Within r²SCAN, olivine-type Mg2SnS4 is found to have an ε(0) of 10.2.
Within r²SCAN, rhombohedral Li2PtF in R-3m, rhombohedral is found to have an E_form of -1.86 eV atom⁻¹.